{"formula": "TaNbN", "sg": "Cm", "case": "+1.6% uniaxial strain along [100]", "xc": "DFT-PBE", "computed band-gap energy [eV]": 0.00}